r²SCAN+rVV10 gives the antipolar Pbca phase of ZrO2 (clamped to the polar phase's (111) plane at -3% biaxial strain, in its own lowest orientation) an effective coordination number (ECN) of Zr of 6.8, an average bond length of Zr of 2.127 Å, an effective coordination number (ECN) of O of 3.4 and an average bond length of O of 2.126 Å.